First-principles data

Q: What does r2SCAN give for YRh3Ga2 (space group P6/mmm, no. 191)?
A: The R at λ = 450 nm is 46 %, the R at λ = 550 nm is 67 %, the R at λ = 633 nm is 64 % and the R at λ = 650 nm is 63 %.

Q: What does r2SCAN+rVV10 give for SrCaAg2Bi2 (space group P-3m1, no. 164)?
A: The R at λ = 450 nm is 58 %, the R at λ = 550 nm is 57 %, the R at λ = 633 nm is 50 % and the R at λ = 650 nm is 49 %.

Q: What does r2SCAN give for Cu5AgZn2 (space group Amm2, no. 38)?
A: The R at λ = 450 nm is 63 %, the R at λ = 550 nm is 79 %, the R at λ = 633 nm is 87 % and the R at λ = 650 nm is 88 %.

Task: estimate the r2SCAN result for Sr2Pd5As2 (space group P4/mmm, no. 123).
Answer: R at λ = 450 nm 45 %, R at λ = 550 nm 43 %, R at λ = 633 nm 41 % and R at λ = 650 nm 43 %

Q: What does r2SCAN give for V6SiC4 (space group Cmcm)?
A: The R at λ = 450 nm is 47 %, the R at λ = 550 nm is 50 %, the R at λ = 633 nm is 53 % and the R at λ = 650 nm is 54 %.

Q: What does r2SCAN give for Ti5Mo3 (space group Pmm2)?
A: The R at λ = 450 nm is 53 %, the R at λ = 550 nm is 56 %, the R at λ = 633 nm is 58 % and the R at λ = 650 nm is 58 %.

Task: estimate the r2SCAN result for YScRh (space group P-62m, no. 189).
Answer: R at λ = 450 nm 51 %, R at λ = 550 nm 42 %, R at λ = 633 nm 41 % and R at λ = 650 nm 43 %

Task: estimate the r2SCAN result for HfPd7Sb2 (space group I4/mmm, no. 139).
Answer: R at λ = 450 nm 59 %, R at λ = 550 nm 60 %, R at λ = 633 nm 59 % and R at λ = 650 nm 58 %

Q: What does r2SCAN+rVV10 give for MgBi2 (space group I4/mmm)?
A: The R at λ = 450 nm is 63 %, the R at λ = 550 nm is 66 %, the R at λ = 633 nm is 72 % and the R at λ = 650 nm is 73 %.

Task: estimate the r2SCAN result for MgCoAl4 (space group Pmma, no. 51).
Answer: R at λ = 450 nm 63 %, R at λ = 550 nm 61 %, R at λ = 633 nm 60 % and R at λ = 650 nm 60 %

Task: estimate the r2SCAN result for In5Sn2Bi (space group Pbam).
Answer: R at λ = 450 nm 76 %, R at λ = 550 nm 76 %, R at λ = 633 nm 75 % and R at λ = 650 nm 76 %

Q: What does r2SCAN give for Mg2NiIr3Si4 (space group P-4m2, no. 115)?
A: The R at λ = 450 nm is 58 %, the R at λ = 550 nm is 59 %, the R at λ = 633 nm is 56 % and the R at λ = 650 nm is 57 %.

Task: estimate the r2SCAN+rVV10 result for Ca2Au2Bi (space group P4/mbm).
Answer: R at λ = 450 nm 46 %, R at λ = 550 nm 68 %, R at λ = 633 nm 69 % and R at λ = 650 nm 69 %

Q: What does r2SCAN give for La2Pd3AuSi4 (space group P-4m2, no. 115)?
A: The R at λ = 450 nm is 46 %, the R at λ = 550 nm is 46 %, the R at λ = 633 nm is 50 % and the R at λ = 650 nm is 50 %.

Task: estimate the r2SCAN result for Pd6PtGe2 (space group R-3m, no. 166).
Answer: R at λ = 450 nm 56 %, R at λ = 550 nm 59 %, R at λ = 633 nm 63 % and R at λ = 650 nm 63 %

Q: What does r2SCAN+rVV10 give for Ga4Bi3As (space group R3m)?
A: The R at λ = 450 nm is 39 %, the R at λ = 550 nm is 41 %, the R at λ = 633 nm is 42 % and the R at λ = 650 nm is 43 %.